Calculated properties

At the LAK on r2SCAN geometries level, an O atom (bonded to 2 In, 1 Ga and 1 Zn at 1.88 to 2.31 Å) in amorphous InGaZnO_x (In/Ga/Zn molar ratio 5/1/6) (undefected host, quenched structure no. 4) (remark: such values missed their lab check; a learned potential made the glass) shows a NQCC C_Q for ¹⁷O of -2.31 MHz.
According to B2GP-PLYP-D3(BJ)//ωB97X-D3(BJ), gaseous AsF2Cl (name: chlorodifluoroarsine) (remark: not checked against measurements) has an adiabatic ionisation energy of 11.43 eV, an EA (adiabatic) of 1.24 eV and a negative-ion vertical detachment energy of 3.45 eV.
At the harmonic transition-state theory on r2SCAN+rVV10//rev-vdW-DF2 level, the reaction MoO2I2* + B* → MoO2I* + BI* on Mo(110) (remark: the same calculation in rev-vdW-DF2 missed its lab check on barriers; a bond is so stretched that an adsorbate may be little more than its pieces) shows a log10 of the site-normalized backward rate constant in s⁻¹ at unit coverages, 300 °C of 9.3.
At the r2SCAN+rVV10//rev-vdW-DF2 level, the reaction Ru(EtCp)* + H* → Ru* + EtCpH* on Ru(10-11) (EtCpH: 1-ethylcyclopentadiene) (remark: this method puts whole depositions too far uphill) shows a ΔE_r (each adsorbed species calculated separately) of 0.54 eV.
At the rev-vdW-DF2 level, SiF2N(CH3)2* → SiFN(CH3)2* + F* on the Si-terminated NiSi2(111) surface (remark: not checked against measurements) shows a ΔE_r (each adsorbed species calculated separately) of -0.04 eV.
According to RPBE//rev-vdW-DF2, the reaction COOH* → CO2* + H* on Cu(111) (remark: not checked against measurements) has a ΔE_r (each adsorbed species calculated separately) of -0.89 eV.
At the HSE06//r2SCAN+rVV10 level, the removal of one surface atom as H2O(g) on HCl/m-HfO2(-111) at a coverage of 1.5 HCl per nm², starting from the clean surface (1.31 nm² surface cell) (remark: not checked against measurements; an upper bound) shows an energy cost of removal at the easiest site found, with any ligands abstracted from the surface of 2.44 eV.
At the PBE0-D3(BJ) level, the gas-phase reaction In(OMe)3 + H2O → In(OH)(OMe)2 + MeOH (remark: not checked against measurements) shows a ΔH(298 K) of reaction of -5.0 kJ mol⁻¹ and a reaction entropy ΔS_r (298 K, 1 bar) of 20 J/(mol K).
According to PBEsol + Boltzmann transport with a constant mean free path, As7Re3 (space group Im-3m, no. 229) (relaxed using the r2SCAN functional) (remark: the same calculation in r2SCAN missed its lab check; the mean Hall coefficient's sign depends on the scattering that is assumed) has a low-field ordinary Hall constant at 295 K (positive if hole-like) of -1.18 ×10⁻¹⁰ m³/C.
According to PBEsol, oxygen-deficient monoclinic HfO2 (P21/c) with Sr at a cation fraction of 6.25%, compensating vacancies at 3.12% of the oxygen positions and plane-by-plane dopant filling of contiguous cation planes normal to the polar cell's b axis (relaxed lattice, Hf30Sr2O62 simulation cell) (remark: not checked against measurements) has a ⟨ε_∞⟩ of 4.82.
At the RPBE ΔSCF on r2SCAN+rVV10 geometries level, a C atom (bonded to 2 H and C, and to Ru of the surface) of intact adsorbed GaEt3 on bare RuAl (110) substrate (at a coverage of 1.00/nm²) (remark: not checked against measurements; partly dissociated, with a bond stretched by over 18%; at best metastable, as a reacted form is lower) shows a core-level C 1s binding-energy shift (relative to C bonded to 2 H, C and Ga in gaseous GaEt3, after adding the adsorbate-free surface's work function) of -1.01 eV.
According to HSE06 (partly with r2SCAN force constants) + T-matrix and Boltzmann transport, interstitial Ni in BN (space group F-43m) (neutral, 1e20 defects/cm³) (remark: the same calculation in r2SCAN missed its lab check) has a phonon thermal conductivity at 200 K of 263 W m⁻¹ K⁻¹, a phonon thermal conductivity at 400 K of 224 W m⁻¹ K⁻¹ and a phonon thermal conductivity at 600 K of 210 W m⁻¹ K⁻¹.
According to rev-vdW-DF2//r2SCAN+rVV10, the reaction La(py)* + 3 F* → La vacancy + LaF3(py)(g) (py = pyridine) at a top La atom (originally bonded to 9 F) on LaF3(0001) (1.33 nm² cell) (remark: not checked against measurements) has a desorption energy of the etching product of 5.13 eV.
According to harmonic transition-state theory on rev-vdW-DF2, the reaction Al(iPr-amd)I* → AlI* + iPr-amd* on Al/Ni-terminated NiAl(110) (iPr-amd: N,N'-diisopropylacetamidinate) (remark: this method missed its lab check on barriers; a bond is so stretched that an adsorbate may be little more than its pieces; the saddle has no imaginary mode on a rigid slab; the barrier may be far too high, as the path may not begin at the reactant's lowest pose; DFT didn't follow the whole path) has a log10(k_1/s⁻¹), forward step, T = 200 °C of -0.2, a log10(k_1/s⁻¹), forward step, T = 300 °C of 1.8 and a log10(k_1/s⁻¹), forward step, T = 400 °C of 3.2.
At the r2SCAN+rVV10 level, an antipolar Pbca ZrO2 (010) slab in vacuum (6 cation layers) (planes indexed using lattice constants 10.1, 5.3, 5.1 Å, after adsorption of 5 H2O on each face of the 51 Å² cell) (remark: not checked against measurements; some molecules are loosely bound and turn easily; sensitive to the arrangement of H) shows a magnitude of the vacuum-level step across the film of 0.01 eV and a ΔIP vs. bare film (bulk VBM reference, mean of both surfaces) of -2.30 eV.
At the r2SCAN with spin–orbit coupling level, CsCl-type LiPd (relaxed using the r2SCAN functional) shows a Fermi velocity averaged over the Fermi surface of 10.8 ×10⁵ m/s.